{"compound": "MoWSi4", "space_group": "Cmmm", "method": "PET-OMat-S (machine-learned potential)", "lowest optical phonon at the zone centre (negative if imaginary) [cm⁻¹]": 183.2}
{"compound": "TiIrSi2", "space_group": "Pmc21", "method": "PET-OMat-S (machine-learned potential)", "lowest optical phonon at the zone centre (negative if imaginary) [cm⁻¹]": 67.91}
{"compound": "orthorhombic ordered Ta0.5Nb0.5WO4", "space_group": "#35", "method": "PET-OMAD-S (machine-learned potential)", "lowest optical phonon at the zone centre (negative if imaginary) [cm⁻¹]": 127.4}
{"compound": "orthorhombic TiVGe2Si2", "space_group": "#22", "method": "PET-MAD-S 1.6 (machine-learned potential)", "lowest optical phonon at the zone centre (negative if imaginary) [cm⁻¹]": 131.6}